MgZr₂Mo in P4/mmm; vdW-DF-cx; electronic density of states near the Fermi level (within about 0.2 eV) 0.972 states/eV per atom; average Fermi velocity 3.172 10⁵ m/s
RuPdGa₂, (110) surface slab, thickness ≈ 9 Å, Al substituted for the outermost Ga; HISS; electronic density of states near the Fermi level (within about 0.2 eV) 0.253 states/eV per atom
Ta₂Co₃Sn in P6₃/mmc, (101̄0)-oriented surface, film thickness 4.3 Å; r2SCAN meta-GGA; electronic density of states near the Fermi level (within about 0.2 eV) 0.969 states/eV per atom
MgScGa in P6₃/mmc, (101̄0)-oriented surface, film thickness 16.4 Å; HSE12s; electronic density of states near the Fermi level (within about 0.2 eV) 0.586 states/eV per atom
Ti5Ru4Rh in P4/mmm, (101) surface, 12.0 Å film; HSE06 hybrid DFT; electronic density of states near the Fermi level (within about 0.2 eV) 0.433 states/eV per atom
PdZrAs₂ in P4/nmm, (100)-oriented surface, film thickness 13.5 Å; r2SCAN+SOC; electronic density of states near the Fermi level (within about 0.2 eV) 0.544 states/eV per atom
Sr₂Au₂Sb in Immm; mBEEF; electronic density of states near the Fermi level (within about 0.2 eV) 0.413 states/eV per atom
Hf₂ZrCo₃ in P4/mmm, (110)-oriented surface, film thickness 8.8 Å; HSE12s; electronic density of states near the Fermi level (within about 0.2 eV) 0.515 states/eV per atom; degree of spin polarisation around EF 1.39 %
Ir₂Cu₃ in R3̄m; SOGGA; electronic density of states near the Fermi level (within about 0.2 eV) 0.650 states/eV per atom
HfTiZnGa in I4̄m2; DFT (PBEsol); electronic density of states near the Fermi level (within about 0.2 eV) 0.780 states/eV per atom; average Fermi velocity 3.380 10⁵ m/s; G_Hill 55.24 GPa; polycrystalline Young's modulus (Hill) 144.4 GPa; elastic stiffness c11 185.7 GPa; elastic stiffness c12 81.07 GPa
MgZrNi₂, (010) surface slab, thickness: approx. 10 Å, indexing: ordered cell, substitution: In for outermost Mg; HSE12s; electronic density of states near the Fermi level (within about 0.2 eV) 0.549 states/eV per atom
HfTaC₂ in P4/nmm; r2SCAN meta-GGA; electronic density of states near the Fermi level (within about 0.2 eV) 0.254 states/eV per atom
Hf2NbGa in P4/mmm, (110) surface, 9.7 Å film; DFT (PBEsol); electronic density of states near the Fermi level (within about 0.2 eV) 1.187 states/eV per atom
La₃Cu₄P₄O₂ in I4/mmm, (101)-oriented surface, film thickness 11.8 Å; N12; electronic density of states near the Fermi level (within about 0.2 eV) 0.338 states/eV per atom
Ti₄RuCoCu₂ in P4mm; HSE06 hybrid DFT; electronic density of states near the Fermi level (within about 0.2 eV) 0.479 states/eV per atom; degree of spin polarisation around EF 2.67 %; largest single-site spin moment (m_max) 1.973 μ_B
AuCu I; HSE06 hybrid DFT; electronic density of states near the Fermi level (within about 0.2 eV) 0.242 states/eV per atom
Ca₂Cu₂Sn in C2/c; r2SCAN meta-GGA; electronic density of states near the Fermi level (within about 0.2 eV) 0.304 states/eV per atom
Y₂HfGa₂, (100) surface slab, thickness: approx. 14 Å, indexing: ordered cell, substitution: In for outermost Ga; HSE03; electronic density of states near the Fermi level (within about 0.2 eV) 0.844 states/eV per atom
Cu₇GaAl₄ in P1̄, (001)-oriented surface, film thickness 12.6 Å; HSE06 hybrid DFT; electronic density of states near the Fermi level (within about 0.2 eV) 0.254 states/eV per atom
Ti2Pt3Zn2 in R-3m; DFT (PBEsol); electronic density of states near the Fermi level (within about 0.2 eV) 0.580 states/eV per atom
PdAuIn₂ in Fm3̄m; DFT (PBEsol); electronic density of states near the Fermi level (within about 0.2 eV) 0.251 states/eV per atom; average Fermi velocity 11.18 10⁵ m/s
LaCuIn₂, (001) surface slab, thickness: approx. 11 Å, indexing: ordered cell, substitution: Ga for outermost In; v2-sregTM; electronic density of states near the Fermi level (within about 0.2 eV) 0.706 states/eV per atom
Ta₃Ge₂ in P4/mbm, (100)-oriented surface, film thickness 6.8 Å; r2SCAN+SOC; electronic density of states near the Fermi level (within about 0.2 eV) 0.781 states/eV per atom
Mg₃RuRh₂Sn₃ in P6̄2m, (101̄0)-oriented surface, film thickness 6.5 Å; r2SCAN meta-GGA; electronic density of states near the Fermi level (within about 0.2 eV) 0.556 states/eV per atom
Ir3Pt in R-3m, (11-20) surface, 6.8 Å film; r2SCAN+rVV10; electronic density of states near the Fermi level (within about 0.2 eV) 1.327 states/eV per atom
LaPtRhGe₂ in P4/nmm, (100)-oriented surface, film thickness 8.5 Å; WC; electronic density of states near the Fermi level (within about 0.2 eV) 0.657 states/eV per atom
Sn4Bi2P in R-3m, (10-11) surface, 3.7 Å film; TM; electronic density of states near the Fermi level (within about 0.2 eV) 0.483 states/eV per atom
Au4Cu2Zn3 in C2/m; r2SCAN+SOC; electronic density of states near the Fermi level (within about 0.2 eV) 0.271 states/eV per atom
Fe₄Co₃ in I4/mmm, (100)-oriented surface, film thickness 7.0 Å; r2SCAN meta-GGA; electronic density of states near the Fermi level (within about 0.2 eV) 0.649 states/eV per atom; degree of spin polarisation around EF -55.84 %; largest single-site spin moment (m_max) 3.244 μ_B
GdCu₂In in Fm3̄m; PBEsol+U; electronic density of states near the Fermi level (within about 0.2 eV) 0.351 states/eV per atom; average Fermi velocity 6.704 10⁵ m/s; degree of spin polarisation around EF -15.80 %; largest single-site spin moment (m_max) 6.906 μ_B
Lu₂Cu₂In in P4/mbm, (100)-oriented surface, film thickness 10.9 Å; r2SCAN+D3(BJ)-ATM; electronic density of states near the Fermi level (within about 0.2 eV) 0.719 states/eV per atom
Mn₅Fe₂Ni₃ in P4/mmm, (101)-oriented surface, film thickness 11.2 Å; HSE06 hybrid DFT (remark: doubtful: the cells may be in different spin or electronic states, so their differences needn't come from the stated change); electronic density of states near the Fermi level (within about 0.2 eV) 0.157 states/eV per atom; degree of spin polarisation around EF 43.73 %